First-principles data

With r2SCAN, we obtain for the (100) surface plane of AgPS (Pnma) (17.7 Å film) an ionization energy of 4.67 eV.